DFT results

Q: What does r2SCAN+rVV10 give for PbCN2 in Pnma?
A: The interlayer sliding barrier is 8.85 meV/Å² and the energy barrier for interlayer sliding at the more resistant gap if two exist is 8.85 meV/Å².

Q: What does r2SCAN+rVV10 give for NbS2Cl2 in C2/m?
A: The interlayer sliding barrier is 4.06 meV/Å² and the energy barrier for interlayer sliding at the more resistant gap if two exist is 4.06 meV/Å².

Task: estimate the r2SCAN+rVV10 result for LiBePdBr5 in Pm.
Answer: interlayer sliding barrier 1.68 meV/Å² and energy barrier for interlayer sliding at the more resistant gap if two exist 1.68 meV/Å²

Q: What does r2SCAN+D4 give for NbOI2 in C2?
A: The interlayer sliding barrier is 3.17 meV/Å² and the energy barrier for interlayer sliding at the more resistant gap if two exist is 3.17 meV/Å².

Task: estimate the r2SCAN+rVV10 result for RhBr3 in C2/m.
Answer: interlayer sliding barrier 1.14 meV/Å² and energy barrier for interlayer sliding at the more resistant gap if two exist 1.14 meV/Å²

Task: estimate the r2SCAN+D4 result for ScSI in Pmmn.
Answer: interlayer sliding barrier 3.26 meV/Å²